First-principles data

[r2SCAN+rVV10] alpha-cristobalite SiO2 (101) surface carrying 4.9 × 10¹⁴ single silanols/cm², band of the bend of OH bonded to Si (mixed with the skeletal bend at CH bonded to two C and Hf; the lower in wavenumber of 2 such; one mode per cell) at the reacting site after the step O-H* + Hf(MeCp)2Me(OMe) → O-Hf(MeCp)2(OMe)* + CH4, in-plane cell area of 1.6 nm² (remark: not checked against measurements; the product may have lower forms): infrared intensity (per cell, field normal to the surface) = 24 km/mol